Simulation summary

the reaction MoN(CO)* → MoN* + CO* on Mo/N-terminated β-Mo2N(001) | harmonic transition-state theory on r2SCAN+rVV10//rev-vdW-DF2 (remark: the same calculation in rev-vdW-DF2 missed its lab check on barriers; the saddle is mainly another motion than the bond's breaking) | log10 of the forward rate constant in s⁻¹ (200 °C) 9.9 | log10 of the forward rate constant in s⁻¹ (300 °C) 10.5 | log10 of the forward rate constant in s⁻¹ (400 °C) 10.8 | log10 of the backward rate constant in s⁻¹ (300 °C, per site at unit coverages) 11.1